iron distannide [No. 69], -2% uniaxial strain along [001] | DFT (PBEsol) | lattice constant a: 5.274 Å | lattice constant b: 9.126 Å | lattice constant c: 8.932 Å | density: 9.062 g/cm³ | mean distance to the nearest neighbour: 2.699 Å | shortest distance from Fe to its first shell of neighbours: 2.637 Å
B2 YZn, -1% biaxial strain in the (111) plane | DFT (r2SCAN) (remark: without LO-TO splitting) | highest zone-center phonon: 155 cm-1
InGa₅N₆ [No. 8], +1% uniaxial strain along [001] | DFT (r2SCAN) | longest distance from N to its first shell of neighbours: 2.155 Å | mean transverse strain: -0.204 %
In₃GaPSb₃ [No. 25] | PET-MAD-S 1.6 (machine-learned potential) | bulk modulus: 48 GPa
ordered AlAs₀.₅Sb₀.₅ [No. 160] | DFT (PBEsol) | electron effective mass: 0.10 m_e
ordered Hf₀.₇₅Ti₀.₂₅O₂ [No. 38] | DFT (PBEsol) (remark: without LO-TO splitting) | highest zone-center phonon: 726 cm-1
KBiHf2O6 [C2/m] | MACE-MPA-0 (machine-learned potential) | volume: 19 Å³/atom
IrCo₂NiSi₈ [No. 12] | MACE-MPA-0 (machine-learned potential) | bulk modulus: 178 GPa
Ca₃AsSb [No. 221], +2.4% uniaxial strain along [110], other dimensions held | DFT (PBEsol) | mean distance to the nearest neighbour: 2.950 Å | shortest distance from Sb to its first shell of neighbours: 3.835 Å | longest distance from Sb to its first shell of neighbours: 3.927 Å
ordered W₀.₅Mo₀.₅Te₂ [No. 164] | rev-vdW-DF2 | electron effective mass: 0.49 m_e
wurtzite mercury telluride, on the lattice of CdTe | PET-MAD-S 1.6+D3(BJ) (machine-learned potential) | shear modulus (Hill average): 12.96 GPa | Young's modulus (Hill average): 35.43 GPa | elastic constant C11: 63.20 GPa | elastic constant C12: 39.09 GPa | elastic constant C13: 29.53 GPa | elastic constant C33: 78.20 GPa [experiment: unstrained HgTe (F-43m): shear modulus = 14.6 GPa (290 K, Hill average from single-crystal stiffnesses), Young's modulus = 39.4 GPa (290 K, Hill average from single-crystal stiffnesses)]
In₃AlP₂As₂ [No. 160], +1.5% uniaxial strain along [1-100], other dimensions held | DFT (PBE) (remark: doubtful: the gap is so narrow that the bands may be inverted) | electron effective mass: 0.03 m_e
GaAlAsSb [No. 160], +1% biaxial strain in the (10-10) plane | PET-MAD-S 1.6 (machine-learned potential) | lowest optical phonon at the zone centre (negative if imaginary): 60.83 cm⁻¹
CoPt₃Ni₄Si₈ [No. 8] | DFT (PBEsol) | density of states within about 0.4 eV of the Fermi level: 0.283 states/eV per atom
ordered ZrSe₁.₅S₀.₅ [No. 8] | SevenNet-l3i5+D3(BJ) (machine-learned potential) | shear modulus (Hill average): 20.87 GPa | Young's modulus (Hill average): 52.85 GPa | Poisson's ratio (Hill average): 0.267
Cu4SnIn [F-43m], at 8 GPa | DFT (r2SCAN) | volume: 14 Å³/atom
CaIrO3-type Ga2O3 [Cmcm] | DFT (PBEsol) | formation energy: -1.7 eV/atom [experiment: Ga2O3 (C2/m): formation enthalpy = -1079 kJ/mol]
MgHgZn₃S₅ [No. 160] | PET-MAD-S 1.6 (machine-learned potential) | shear modulus (Hill average): 24.78 GPa | Young's modulus (Hill average): 66.09 GPa | elastic constant C11: 98.61 GPa | elastic constant C12: 50.77 GPa | elastic constant C13: 43.47 GPa | elastic constant C33: 124.3 GPa
rocksalt nickel(II) oxide, -0.8% biaxial strain in the (110) plane | DFT (PBE) (remark: not the ground state) | magnetic moment: 0.9 μB/atom
Co₄NiSi₁₀ [No. 139] | PET-OMat-S (machine-learned potential) | bulk modulus: 166 GPa
TiSn₃Se₈ [No. 166] | SevenNet-0 (machine-learned potential) | elastic constant C44: 9.67 GPa | Poisson's ratio (Hill average): 0.304 | longitudinal speed of sound in a polycrystal: 2.734 km/s | transverse speed of sound in a polycrystal: 1.450 km/s | elastic Debye temperature: 161.0 K
NiCu [No. 194] | DFT (PBEsol) | formation energy: 0.0 eV/atom
Mg3Pb [P63/mmc] | DFT (PBE) (remark: doubtful: it includes the strain energy of another functional's geometry) | formation energy: 0.0 eV/atom
Bi2Te3 [R-3m], -1.5% biaxial strain in the (0001) plane | GFN1-xTB (tight binding) | energy relative to the unstrained cell: 1.845 meV/atom | mean in-plane stress, positive in tension: -0.652 GPa
ordered Ta₀.₅Nb₀.₅C [No. 166] | DFT-LDA | volume: 11 Å³/atom
ordered ZrSi₀.₇₅Ge₀.₂₅ [No. 10], on the lattice of Ti4Si3Ge | DFT (PBEsol) | mean distance to the nearest neighbour: 2.603 Å | mean distance from the Zr site to its 12 nearest neighbours: 2.755 Å
Li₂MgGa [No. 194] | DFT (r2SCAN) | density of states within about 0.2 eV of the Fermi level: 0.435 states/eV per atom
Ca₂Sb [No. 139] | DFT (PBE) (remark: doubtful) | shear modulus (Hill average): 25.56 GPa | Young's modulus (Hill average): 61.58 GPa | elastic constant C11: 61.10 GPa | elastic constant C12: 16.24 GPa | elastic constant C13: 18.43 GPa | elastic constant C33: 89.52 GPa
ordered Zr₀.₅Ti₀.₅Si₂ [No. 12], -0.5% biaxial strain in the (010) plane | DFT (r2SCAN) | volume: 15 Å³/atom
MnVO₄ [No. 65] | SevenNet-0 (machine-learned potential) (remark: without LO-TO splitting) | highest zone-center phonon: 709 cm-1
In₄AlGaN₃P₃ [No. 156] | PET-OMat-S (machine-learned potential) | formation energy: -0.1 eV/atom
AlBN₂ [No. 115] | PBEsol+D3 (remark: doubtful) | hole mass (harmonic mean over directions): 0.720 m_e